When a copper-on-palladium substitution (site 4 of 4) in Pd9Ti2Y (P4/mmm, #123) (substitution level 1/18) is calculated with r2SCAN meta-GGA, the length of lattice vector a is 3.949 Å, the lattice constant c is 11.87 Å, the average distance from the dopant site to its 12 nearest neighbors is 2.796 Å and the relative change in volume per atom is -0.693 %. We ran optPBE-vdW on a scandium-on-cadmium substitution in rocksalt CdS (substitution level 1/16) (remark: doubtful) and found that its net spin magnetisation per cell is 0.524 μ_B and its largest atomic spin magnetic moment is 0.019 μ_B. When Nb4SiBi2 (I4/mcm, #140) is calculated with rev-vdW-DF2 (remark: doubtful: it includes the strain energy of another functional's geometry), the E_f is -0.15 eV atom⁻¹. We ran DFT (PBEsol) on InMg2N (R-3m, #166) (remark: doubtful) and found that its mean magnitude of the group velocity on the Fermi surface is 5.549 10⁵ m/s.